DFT results

With PBE, we obtain for O$_2$SnZn (space group P3m1, no. 156) (using the CdZnO$_2$ cell parameters) a calculated band gap of 0.00 eV.
With LDA, we obtain for tetragonal O$_3$PbTi ((110)-plane biaxial strain: +1%) a calculated band gap of 1.89 eV.